Crystal	Symmetry	Functional	Result
La3IrSb	Pnma	r2SCAN+rVV10	μ_0M_s 0.032 T; DOS spin polarization at EF 17 %
ZrGeF6	Fm-3m	r2SCAN	first-order pressure coefficient of the electronic gap -124 meV/GPa; calculated dE_g/d ln V 7.95 eV; calculated change in the smallest direct energy gap per unit volumetric strain 7.95 eV; bulk modulus 64.0 GPa